Calculated properties

surface step Ni(CH₂CHCH₂)₂* → Ni(CH₂CHCH₂)(CH₂CHCH)* + H* on the Ni termination of δ-Ni₂Si(100) (cell axes b < a < c) covered beforehand with 2.9 CH₂CHCH₂ per nm², surface cell area 1.05 nm² / r2SCAN+rVV10//rev-vdW-DF2 (remark: the same calculation in rev-vdW-DF2 missed its lab check on clean surfaces' barriers; the layer rearranges into a higher form than its reference, and a lower one may exist; it binds differently on the clean surface) / TS energy shift, covered minus clean surface, gas-referenced 2.28 eV
TiSi2 in Fddd, randomly placed V atoms on Ti sites, 2.9 per 100 lattice sites, or 9% of the Ti sites / r2SCAN on PBEsol geometries / DOS at E_F 0.33 states/(eV atom)
sixfold-coordinated site on GaF₃(011̄2), reaction Ga* + 3 F* + 2 HBr(g) → Ga vacancy + GaFBr2(g) + 2 HF(g) at a top Ga atom (originally bonded to 6 F), 2.01 nm² surface cell / rev-vdW-DF2//r2SCAN+rVV10 (remark: r2SCAN+rVV10 missed its lab check on which materials etch) / energy change of the overall reaction per etched atom 2.57 eV
Aurivillius-phase SrBi2Ta2O9 in Cmc21, Mo on Ta's site, with the pure elements as reservoirs / r2SCAN with HSE06 band edges (remark: not checked against measurements) / formation energy with the Fermi level at midgap 2.99 eV / equilibrium charge state for a mid-gap Fermi level 1 e
thermal ALD of MoSi2 on Si-terminated hexagonal MoSi2(10-11) from MoH2Cp2, then SiH2I2, doses: 10 Pa for 2 s then 100 Pa for 10 s, with 5 s purges / a mean-field microkinetic model on r2SCAN+rVV10//rev-vdW-DF2 (worse than guessing on published processes) (remark: this model missed its lab check; growth from the precursor alone may be false; the model has no sink for the precursor's carbon, so any that stays limits growth; some by-products' volatility is assumed; saturation is unsure, as dense layers rebuild the surface; no growth of MoSi2, with solid C favoured; that may be false, as this functional puts deposition too far uphill) / net GPC (Mo, 200 °C) 0.00 atoms/nm² / net GPC (Si, 200 °C) 0.00 atoms/nm² / net GPC (Mo, 300 °C) 0.00 atoms/nm² / net GPC (Si, 300 °C) 0.00 atoms/nm²
amorphous In-Ga oxide (In:Ga = 1:5), O atom (bonded to 3 Ga; 3.13 Å from the defect) at interstitial H (charge -1; as H on metal; nearest metals Ga at 1.6 Å, Ga at 1.9 Å, Ga at 2.6 Å, Ga at 2.9 Å and Ga at 3.0 Å) / r2SCAN (remark: not checked against measurements; a learned potential made the glass; usually not the lowest form at this charge; without the cell's charged background, about 0.2 eV higher per unit of positive charge; with the core hole its sign may differ) / ΔE_B(O 1s, initial state) with respect to the pristine-film O average 0.53 eV / initial-state contribution to the O 1s binding energy shift, referenced to the same atom with no defect present -0.10 eV
clean (0001)-oriented ruthenium surface, one impact of a neutral 50 eV Ar atom, incident at 90° to the surface plane, undeflected path 1.49 Å from one Ru and 1.54 Å from a second, both in the topmost layer, target temperature 0 K, depth increasing inward from the highest host atom / r2SCAN molecular dynamics (remark: one trajectory, not a mean) / kinetic energy of the substrate at t = 0.8 fs 0.00 eV / kinetic energy of the substrate at t = 5 fs 0.00 eV / kinetic energy of the substrate at t = 9.2 fs 0.00 eV / kinetic energy of the substrate at t = 13.4 fs 0.01 eV / kinetic energy of the substrate at t = 17.8 fs 0.08 eV / kinetic energy of the substrate at t = 22.7 fs 1.37 eV
the reaction CH3C(O)CHCCCH* + O* → CH2C(O)CHCCCH* + OH* on Rh(100) / RPBE//rev-vdW-DF2 (remark: not checked against measurements) / ΔE of reaction with adsorbates at infinite separation -0.17 eV